Simulation summary

CuAuIn$_4$ in P4/mmm, no. 123 was studied in WC (remark: doubtful: it includes the strain energy of another functional's geometry), where its mixing energy relative to AuIn$_2$ and CuIn$_2$ in the Fm$\bar{3}$m structure equals -1.747 meV per atom.